Calculated properties

crystal & case & method & remark & result \\
\hline
clean W(110) & reaction Mo(NMe2)4 → Mo(NMe2)3* + NMe2* (Mo(NMe2)4 = tetrakis(dimethylamido)molybdenum), lateral cell area 1.13 nm², under 10 Pa of gas & transition-state theory on optB88-vdW//r2SCAN+rVV10 & r2SCAN+rVV10 missed its lab check on sticking probabilities; a higher saddle may lie on the way; a lower, reacted state exists; other bonds change too & log10 of the reverse rate constant in s⁻¹ (250 °C) 4.0; log10 of the reaction probability per collision (250 °C) 0.0 \\
model SiOCH: methylated a-SiO$_{2}$, 2.8 Si-CH$_{3}$ nm⁻², 1.4 OH nm⁻² & reaction O-H* + Ru(acac)3 → O-Ru(acac)2* + Hacac (Ru(acac)3 = tris(acetylacetonato)ruthenium) at a full inhibitor layer of (dimethylamino)trimethylsilane (bound by SiMe3(NMe2) + H* → SiC3H9* + C2H7N; 0.7 per nm²), lateral cell area 1.45 nm², under 10 Pa of gas & transition-state theory on rev-vdW-DF2//r2SCAN+rVV10 & not checked against measurements; an unconfirmed saddle; one patch of a glass that a learned potential made; the slab may have a lower form; with estimated vibrations & log10 of the reverse rate constant in s⁻¹ (250 °C) 12.4; log10 of the reaction probability per collision (250 °C) -17.4 \\
amorphous Al$_{2}$O$_{3}$ film surface with an areal OH density of 7.2/nm² & reaction O-H* + SiCl4 → O-SiCl3* + HCl, lateral cell area 1.11 nm², under 10 Pa of gas & transition-state theory on r2SCAN+rVV10 & this method missed its lab check on sticking probabilities; a higher saddle may lie on the way; one patch of a glass that a learned potential made; other bonds change too; the slab has a lower form & log10 of the reverse rate constant in s⁻¹ (250 °C) 2.9; log10 of the reaction probability per collision (250 °C) 0.0 \\
a-Si$_{3}$N$_{4}$ with 4.3 NH$_{2}$/nm² and 4.3 NH/nm² & reaction N-H* + MoCl5 → N-MoCl4* + HCl at a full inhibitor layer of acetic acid (bound by AcOH + NH2* → C2H3O2* + NH3; 4.3 per nm²), lateral cell area 1.16 nm², under 10 Pa of gas & transition-state theory on r2SCAN+rVV10 & not checked against measurements; a higher saddle may lie on the way; from a constrained structure, not a true saddle; its edge-sharing tetrahedra may be unusually reactive; one patch of a glass that a learned potential made; the by-product is still bonded; the slab has a lower form; with estimated vibrations & log10 of the reverse rate constant in s⁻¹ (400 °C) 9.0 \\
bare Ru(0001) & reaction Ru(EtCp)(dmpd) → C14H19Ru* + H* (by C-H scission; Ru(EtCp)(dmpd) = (2,4-dimethylpentadienyl)(ethylcyclopentadienyl)ruthenium) at a full inhibitor layer of 3-hexyne (bound by hexyne → C6H9* + ½ H2; 3.2 per nm²), 1.57 nm² cell, gas at 10 Pa & transition-state theory on r2SCAN+rVV10 & not checked against measurements; a product has no bond to the surface, and might desorb; with estimated vibrations & log10 of the reverse rate constant in s⁻¹ (250 °C) 4.3 \\
NH/TiN(111) (1 ML, adsorbed at the next-layer N sites) & reaction N-H* + MoCl5 → N-MoCl4* + HCl, lateral cell area 0.93 nm², under 10 Pa of gas & transition-state theory on rev-vdW-DF2//r2SCAN+rVV10 & this method missed its lab check on sticking probabilities; a lower path may exist & log10 of the reverse rate constant in s⁻¹ (250 °C) 11.2; log10 of the reaction probability per collision (250 °C) -2.1 \\
amorphous HfO$_{2}$ film surface with an areal OH density of 6.7/nm² & reaction O-H* + Hf(NMe2)4 → O-Hf(NMe2)3* + HNMe2 (Hf(NMe2)4 = tetrakis(dimethylamido)hafnium) at a full inhibitor layer of butylphosphonic acid (bound by BuPO3H2 + OH* → PC4H10O3* + H2O; 3.3 per nm²), less one molecule per cell,, lateral cell area 1.19 nm², under 10 Pa of gas & transition-state theory on r2SCAN+rVV10 & not checked against measurements; one patch of a glass that a learned potential made; other bonds change too; with estimated vibrations & log10 of the reverse rate constant in s⁻¹ (250 °C) -1.7 \\
clean Mo(110) & reaction C3H7Si* → C3H7* + Si* at a full inhibitor layer of trichloro(propyl)silane (bound by Si(nPr)Cl3 → SiC3H7* + 3 Cl*; 2.0 per nm²), 1.54 nm² periodic slab model & transition-state theory on r2SCAN+rVV10 & this method missed its lab check on layers' densities and losses; other bonds change too; the products may lie far above their lowest places & log10 of the reverse rate constant in s⁻¹ (250 °C) 8.6 \\
clean Cu(111) & reaction HfCp(NMe2)3 → C11H22HfN3* + H* (by C-H scission; HfCp(NMe2)3 = (cyclopentadienyl)tris(dimethylamido)hafnium) at a full inhibitor layer of benzenethiol (bound by PhSH → C6H5S* + ½ H2; 5.4 per nm²), less one molecule per cell,, lateral cell area 1.48 nm², under 10 Pa of gas & transition-state theory on r2SCAN+rVV10 & not checked against measurements; a higher saddle may lie on the way; a product has no bond to the surface, and might desorb; a surface atom is drawn up, over an unknown barrier; an unconfirmed saddle; with estimated vibrations & log10 of the reverse rate constant in s⁻¹ (250 °C) -3.0 \\